Computed values

According to B3LYP, CsCl-type caesium auride (uniaxial strain ∥ [110]: +1%) has a calculated smallest direct gap of 2.642 eV.